Simulation summary

[PBE] CdPdO2 (Pmna), (110) surface, 3.5 Å film: calculated band gap = 0.6 eV